Simulation summary

r2SCAN gives La2YGa2 (C2/m, #12) a mean Bader basin volume (La) of 28.2 Å³, a mean Bader basin volume (Y) of 20.0 Å³ and a mean Bader basin volume (Ga) of 33.2 Å³. r2SCAN predicts that NaAc(CN2)2 (I422, #97) has a nearest neighbours (C–N) of 1.23 Å, a nearest neighbours (Ac–N) of 2.74 Å and a nearest neighbours (Na–N) of 2.74 Å. r2SCAN+rVV10 gives KNa2BiBr6 (R3, #146) a hole mass (in the ab plane) of 5.6 m_e and a hole mass (along c) of 5.6 m_e. r2SCAN predicts that La2Zn (Pnma) has a permittivity at 633 nm (ε1) of -10 and a permittivity at 633 nm (ε2) of 27. r2SCAN gives Ba2ZnGa3 (Fmmm, #69) a volume of 28.7 Å³ per atom. r2SCAN gives Ni5PdCu6 (Immm, #71) a states at the Fermi level of 0.76 per eV per atom. r2SCAN gives YbFeON (Pca21) a sizes of spin moments (with spin-orbit coupling, Yb) of 0.21 μB and a sizes of spin moments (with spin-orbit coupling, Fe) of 3.11 μB. r2SCAN+rVV10 gives Zr2I3Cl3 (P-62m, #189) an energy of formation of -1.59 eV per atom. r2SCAN gives Ba3Zn2In9 (Immm) a bulk modulus of 38 GPa. HSE06 predicts that SmGdO2Se (P3m1, #156) (remark: 4f levels left out) has a theoretical least direct gap of 3.45 eV. r2SCAN gives TaNi2Zn (Fm-3m, #225) a mean Bader basin volume (Ta) of 13.5 Å³, a mean Bader basin volume (Ni) of 13.0 Å³ and a mean Bader basin volume (Zn) of 11.8 Å³. r2SCAN gives CaMg3Ni (Cmmm, #65) an elastic constant (C44) of 35.0 GPa, an elastic constant (C55) of 39.8 GPa and an elastic constant (C66) of 20.2 GPa. r2SCAN predicts that KLiPO3F·H2O (P21/c) has a nearest neighbours (H–O) of 0.98 Å, a nearest neighbours (P–O) of 1.51 Å, a nearest neighbours (P–F) of 1.60 Å, a nearest neighbours (Li–O) of 1.91 Å and a nearest neighbours (K–F) of 2.72 Å. r2SCAN gives half-Heusler LuAuPb a nearest neighbours (Au–Pb) of 2.90 Å and a nearest neighbours (Lu–Au) of 2.90 Å. r2SCAN gives Fe4Rh5Au (P4/mmm, #123) a plasma frequency of 5.02 eV, a rms Fermi velocity of 5.42 ×10⁵ m/s, a resistivity times mean free path of 14.7 ×10⁻¹⁶ Ω m², a lowest plasma frequency of 4.21 eV, a highest plasma frequency of 5.38 eV and a resistivity times mean free path along best axis of 11.9 ×10⁻¹⁶ Ω m². r2SCAN gives Zr4PtZn3 (Pmm2, #25) a reflectance (450 nm) of 42 %, a reflectance (550 nm) of 48 %, a reflectance (633 nm) of 52 % and a reflectance (650 nm) of 52 %. r2SCAN predicts that RhV2Se4 (C2/m, #12) has a plasma frequency of 1.58 eV, a rms Fermi velocity of 2.03 ×10⁵ m/s, a resistivity times mean free path of 42.8 ×10⁻¹⁶ Ω m², a lowest plasma frequency of 1.41 eV, a highest plasma frequency of 1.69 eV and a resistivity times mean free path along best axis of 38.6 ×10⁻¹⁶ Ω m². r2SCAN predicts that FeCo2Pt (I-4m2, #119) has a states at the Fermi level per eV per atom of its element (Fe 3d) of 0.40, a states at the Fermi level per eV per atom of its element (Co 3d) of 0.86 and a states at the Fermi level per eV per atom of its element (Pt 5d) of 0.27. r2SCAN predicts that CaNiGa (Pnma, #62) has an interband ε2 (0.5 eV) of 52, an interband ε2 (0.75 eV) of 44, an interband ε2 (1 eV) of 37, an interband ε2 (1.25 eV) of 29, an interband ε2 (1.5 eV) of 24 and an interband ε2 (2 eV) of 11. r2SCAN gives Y3Ge2Se (Immm, #71) a mean Bader basin volume (Y) of 16.3 Å³, a mean Bader basin volume (Ge) of 34.6 Å³ and a mean Bader basin volume (Se) of 31.9 Å³. r2SCAN predicts that YZr2P3 (Immm, #71) has a mean Bader basin volume (Y) of 14.1 Å³, a mean Bader basin volume (Zr) of 14.0 Å³ and a mean Bader basin volume (P) of 25.5 Å³. r2SCAN gives Sr11Zn4In9 (Cmmm, #65) a mean Bader charge (Sr) of 1.27 e, a mean Bader charge (Zn) of -0.92 e and a mean Bader charge (In) of -1.14 e. r2SCAN gives Y3Pt2Ga7 (Cmmm, #65) a states at the Fermi level per eV per atom of its element (Y 4d) of 0.53, a states at the Fermi level per eV per atom of its element (Pt 5d) of 0.22, a states at the Fermi level per eV per atom of its element (Ga 4s) of 0.032 and a states at the Fermi level per eV per atom of its element (Ga 4p) of 0.27. r2SCAN+U gives LaCo2PaO6 (R-3, #148) a sizes of spin moments (with spin-orbit coupling, Co) of 2.56 μB.